Within SCAN, NbInF3 (Pm-3m) is found to have a density of states within about 0.2 eV of the Fermi level of 1.342 states/eV per atom.
BaIrGa$_6$ (P4/mmm, tetragonal) was studied in MS2, where its density of states within about 0.2 eV of the Fermi level equals 0.360 states/eV per atom.
LaPb (I4$_1$/amd, tetragonal) was studied in DFT (r2SCAN), where its density of states within about 0.2 eV of the Fermi level equals 0.638 states/eV per atom and its mean Fermi velocity equals 4.999 10⁵ m/s.
Ti2Fe (I4/mmm) (+1.5% biaxial strain in the (110) plane) was studied in DFT (r2SCAN), where its density of states within about 0.2 eV of the Fermi level equals 1.098 states/eV per atom, its mean Fermi velocity equals 2.546 10⁵ m/s, its energy relative to the unstrained cell equals 3.778 meV/atom and its mean in-plane stress, positive in tension equals 3.275 GPa.
Within optB86b-vdW, TiFePt$_2$ (I4/mmm, tetragonal) is found to have a density of states within about 0.2 eV of the Fermi level of 0.614 states/eV per atom, a mean Fermi velocity of 4.006 10⁵ m/s, a spin polarisation near the Fermi level of -31.34 % and a largest spin moment on one atom of 2.540 μB.
PtSn$_4$ (Ccce, orthorhombic) ([010], [001] shear strain component = +1.5%) was studied in r2SCAN+D3(BJ), where its density of states within about 0.2 eV of the Fermi level equals 0.276 states/eV per atom, its energy relative to the unstrained cell equals 0.496 meV/atom and its shear stress equals 0.407 GPa.
Li$_7$Cu (Cmmm, orthorhombic) was studied in hybrid DFT (HSE06) (remark: doubtful: it relaxed to a cell whose proportions differ from the given one's by over 8%), where its density of states within about 0.2 eV of the Fermi level equals 0.366 states/eV per atom.
YWF6 (Fm-3m) (+0.5% biaxial strain in the (001) plane) was studied in DFT (PBEsol), where its density of states within about 0.2 eV of the Fermi level equals 1.596 states/eV per atom, its energy relative to the unstrained cell equals 0.516 meV/atom and its mean in-plane stress, positive in tension equals 1.267 GPa.
Within hybrid DFT (HSE06), Lu$_5$BiSe$_4$ (Immm, orthorhombic) is found to have a density of states within about 0.2 eV of the Fermi level of 0.381 states/eV per atom.
SrCd$_5$Bi$_4$ (P-3m1, trigonal) (under uniaxial strain of +1% in the [11-20] direction, other dimensions fixed) was studied in hybrid DFT (HSE06), where its density of states within about 0.2 eV of the Fermi level equals 0.185 states/eV per atom.
Within WC, Sc$_3$TlO (Pm-3m, cubic) is found to have a density of states within about 0.2 eV of the Fermi level of 0.649 states/eV per atom.
Ti$_6$O (P-31m, trigonal) (under uniaxial strain of -1% in the [0001] direction) was studied in optB86b-vdW, where its density of states within about 0.2 eV of the Fermi level equals 0.774 states/eV per atom.